First-principles data

r²SCAN gives a neutral vacant Sr site (Va_{Sr}) in NaO6Ru2Sr (Pmc21) (40-atom cell, chemical potentials of the pure elements) a formation enthalpy of 7.7 eV.
r2SCAN+SOC predicts that neutral N in an interstitial position (N_{i}) in ordered Ba0.25Ca0.75Pd2 (P3m1) (36-atom cell, chemical potentials of the pure elements) has a formation enthalpy of 0.6 eV.
HSE06 predicts that a neutral vacant B site (Va_{B}) in BNi2 (Fm-3m) (B-rich limit, 24-atom supercell) (remark: doubtful: it includes the strain energy of another functional's geometry) has a formation enthalpy of 2.4 eV.
r2SCAN+D3(BJ) gives a neutral vacant S site (Va_{S}) (site 2 of 3) in HfS3TeZr (P-3m1) (36-atom cell, chemical potentials of the pure elements) a formation enthalpy of 4.5 eV.
r2SCAN+rVV10 gives a neutral Ni antisite on the Zn site (Ni_{Zn}) in NiRhZn2 (P4/mmm) (32-atom cell, chemical potentials of the pure elements) a formation enthalpy of 1.2 eV.
HSE06 predicts that neutral Ar in an interstitial position (Ar_{i}) in BiGa2Ge (I-42d) (32-atom cell, chemical potentials of the pure elements) (remark: doubtful: it includes the strain energy of another functional's geometry) has a formation enthalpy of 1.9 eV.
GGA-PBEsol gives a neutral vacant O site (Va_{O}) in quadruple perovskite CaCu3Mn4O12 (40-atom cell, chemical potentials of the pure elements) (remark: doubtful) a formation enthalpy of 3.1 eV.
mBEEF predicts that a neutral Ru antisite on the Co site (Ru_{Co}) (site 2 of 2) in Co3MoRu4 (Cmm2) (32-atom cell, chemical potentials of the pure elements) (remark: doubtful: it includes the strain energy of another functional's geometry) has a formation enthalpy of -0.5 eV.
r²SCAN gives a neutral vacant N site (Va_{N}) (site 5 of 8) in ordered In0.125Al0.875N (Pm) (32-atom cell, chemical potentials of the pure elements) a formation enthalpy of 6.2 eV.
HSE06 gives a neutral Rh antisite on the In site (Rh_{In}) in In4Pd2Rh (I4/mmm) (28-atom cell, chemical potentials of the pure elements) (remark: doubtful: it includes the strain energy of another functional's geometry) a formation enthalpy of 0.6 eV.
r²SCAN gives a neutral vacant La site (Va_{La}) in LaSe2Tl (R-3m) (28-atom cell, chemical potentials of the pure elements) a formation enthalpy of 8.6 eV.
GGA-PBEsol predicts that a neutral vacant Y site (Va_{Y}) in Mg2Pd3Y (P4/mmm) (24-atom cell, chemical potentials of the pure elements) has a formation enthalpy of 2.9 eV.
rev-vdW-DF2 gives a neutral vacant Sr site (Va_{Sr}) in Ag2GaSnSr (Imm2) (25-atom cell, chemical potentials of the pure elements) (remark: doubtful: it includes the strain energy of another functional's geometry) a formation enthalpy of 3.0 eV.
r²SCAN gives a neutral vacant B site (Va_{B}) in BNaO3Sr (P21/c) (48-atom cell, chemical potentials of the pure elements) a formation enthalpy of 10.4 eV.
GGA-PBEsol predicts that a neutral vacant Pd site (Va_{Pd}) (4-fold site) in Al2Pd3Y (P63/mmc) (36-atom cell, chemical potentials of the pure elements) has a formation enthalpy of 2.2 eV.
BEEF-vdW predicts that a neutral vacant Y site (Va_{Y}) (12-fold site) in BiY5Zn2 (I4/mcm) (32-atom cell, chemical potentials of the pure elements) (remark: doubtful: it includes the strain energy of another functional's geometry) has a formation enthalpy of 2.0 eV.
HSE06+D3(BJ) predicts that a neutral vacant Mo site (Va_{Mo}) (next to 6 S) in Mo3NbS7Se (Cm) (24-atom cell, chemical potentials of the pure elements) (remark: doubtful: it includes the strain energy of another functional's geometry) has a formation enthalpy of 5.5 eV.
r2SCAN+SOC predicts that a neutral La antisite on the Y site (La_{Y}) in AlGaLaY (F-43m) (32-atom cell, chemical potentials of the pure elements) (remark: doubtful: it includes the strain energy of another functional's geometry) has a formation enthalpy of 0.2 eV.
HSE06 gives a neutral vacant Mg site (Va_{Mg}) in GaMgPd2 (P4/mmm) (32-atom cell, chemical potentials of the pure elements) (remark: doubtful: it includes the strain energy of another functional's geometry) a formation enthalpy of 1.8 eV.
vdW-DF gives a neutral vacant Cd site (Va_{Cd}) (site 1 of 3) in Cd3Hg3SeTe5 (Pmm2) (24-atom cell, chemical potentials of the pure elements) (remark: doubtful: it includes the strain energy of another functional's geometry) a formation enthalpy of 1.3 eV.
r2SCAN+D3(BJ) gives a neutral vacant Ba site (Va_{Ba}) (next to 8 Au and 4 Ge) in Au3Ba2Ge (Pmm2) (24-atom cell, chemical potentials of the pure elements) a formation enthalpy of 3.4 eV.
MS0 predicts that a neutral vacant Ta site (Va_{Ta}) in CSiTaV (P-3m1) (32-atom cell, chemical potentials of the pure elements) (remark: doubtful: it includes the strain energy of another functional's geometry) has a formation enthalpy of 2.6 eV.
HSE06 predicts that a neutral vacant Ge site (Va_{Ge}) (site 2 of 4) in ordered Sn0.5Ge3.5C (I-4m2) (50-atom cell, chemical potentials of the pure elements) (remark: doubtful: it includes the strain energy of another functional's geometry) has a formation enthalpy of 0.5 eV.
HSE06 gives a neutral native Si interstitial (Si_{i}) in Al3Ca2Si4 (P21) (36-atom cell, chemical potentials of the pure elements) (remark: doubtful: it includes the strain energy of another functional's geometry) a formation enthalpy of 2.5 eV.